Computed values

formula & space group & case & theory & result \\
\hline
La$_2$CoCuN & #123 & - & r²SCAN + spin-orbit coupling & magnetic anisotropy constant 0.013 MJ/m³; magnetic anisotropy energy 0.0081 meV per magnetic atom \\
foordite tin niobate & - & Nb$_{\mathrm{i}}$ center & r²SCAN with HSE06 band edges & zero phonon line (hole capture at charge +3) 1.52 eV; relaxation energy (hole capture at charge +3) 0.86 eV; mean phonon energy (hole capture at charge +3) 60 meV; lower bound on the Huang Rhys factor (hole capture at charge +3) 14.3; classical barrier to nonradiative capture (hole capture at charge +3) 0.13 eV; emission peak if radiative (hole capture at charge +3) 0.66 eV \\
HfCoRu$_2$C & #123 & - & r²SCAN + spin-orbit coupling & orbital moments (spins along c, Hf) -0.010 μB; orbital moments (spins along c, C) 0.003 μB; orbital moments (spins along a, Co) 0.020 μB; orbital moments (spins along a, C) -0.001 μB \\
Rb$_2$MoO$_3$(SeO$_3$) & #62 & at 300 K & r²SCAN & four phonon percent of heat carrying phonons scattering 14; tunnelling percent of conductivity 30 \\
La4Pt2Cu5 & P2/m & - & r²SCAN & field gradient Vzz (Pt) 30.6 ×10²¹ V/m²; field gradient's asymmetry (Pt) 0.62 \\
Cu2CoSiS4 & I-42m & - & r²SCAN & Neel temperature 29 K; mean field temperature 73 K \\
K$_8$Br$_4$Cl$_3$ & #12 & - & r²SCAN+rVV10 shifted to the HSE06 gap & refractive index at long wavelengths 1.78; electronic permittivity 3.17; refractive index at 589 nm 2.26; birefringence at long wavelengths 0.050; birefringence at 589 nm 0.311; onset of direct absorption at 1 per μm 1.02 eV \\
NbNiAuZn & #99 & - & r²SCAN & field gradient Vzz (Au) -3.30 ×10²¹ V/m²; field gradient's asymmetry (Au) 0.00; quadrupole coupling size (Au) 43.6 MHz; highest NQR line (Au) 21.8 MHz \\